| compound | symmetry | case | functional | remark | result |
|---|---|---|---|---|---|
| Ga2In4P3As3 | P-4m2 | neutral In on the As site (next to 4 Ga), 24-atom host supercell, chemical potentials taken from the elemental phases | LDA | doubtful: it includes the strain energy of another functional's geometry | defect formation enthalpy ΔHf 2.0 eV |
| AlZn5Ag4 | P4/mmm | (110) surface plane, 7.9 Å thick | PBEsol | - | mean NN distance 2.730 angstrom; height difference between the highest and lowest nuclei in the film 6.133 angstrom; shortest nearest-neighbor distance 2.678 angstrom |
| RuFeAl2 | Fm-3m | (110) surface, 6.2 Å film | PBEsol | - | mean NN distance 2.508 angstrom; height difference between the highest and lowest nuclei in the film 4.258 angstrom; shortest nearest-neighbor distance 2.474 angstrom |
| MnTi2CrZr2 | Cmcm | - | HSE06 | doubtful: it relaxed to a cell whose proportions differ from the given one's by over 8% | DOS near EF (about ±0.4 eV) 0.652 states/eV per atom |
| Sn2VSe6 | P-31m | - | PBEsol+DMFT | - | maximum PM-phase persistent d-shell moment 0.661 Bohr magnetons; max. d-shell μ_inst 1.943 Bohr magnetons; quasiparticle mass enhancement factor m*/mb 1.390 |
| VTi7CN7 | R3m | - | HISS | - | DOS near EF (about ±0.4 eV) 0.320 states/eV per atom |
| InAg2Sr2 | C2/c | (100) surface plane, 20.5 Å thick | HSE06 | doubtful: it includes the strain energy of another functional's geometry | γ_surf 0.5 J/m² |
| Ni6TiGe6 | P6/mmm | - | PBEsol | - | volume per atom 13 A^3/atom |